RPBE on rescaled r2SCAN geometries gives cleavage through a sheet of Ni on Ir sites in the (111) plane of Ir (space group Fm-3m) (3.91 Ni per nm² or 1 per 4 primitive cells of the plane, neutral cell, cut between atomic planes 2.22 Å apart) (remark: not checked against measurements; may be of another magnetic state) a change in the work of rigid separation from the pure host value, per nickel atom of -0.01 eV, an ideal cleavage strength (rigid separation, estimated at the opening where the r2SCAN stress peaks) of 35.9 GPa and a peak traction change Δσ_max/σ_max,0 relative to the pure crystal (estimated at the r²SCAN peak opening) of -3.7 %.

DFT-r2SCAN gives cleavage along a (111) plane decorated with Ni interstitials in silicon (space group Fd-3m, #227) (1 Ni per 4 primitive in-plane unit cells (planar density 1.95 × 10¹⁴ cm⁻²), electrically neutral cell, fracture plane between layers initially 2.36 Å apart) (remark: not checked against measurements) a change in the work of rigid separation from the pure host value, per nickel atom of 0.43 eV, a theoretical cohesive strength for rigid-block separation of 20.5 GPa and a relative change in maximum cleavage stress compared with the pristine crystal of -8.0 %.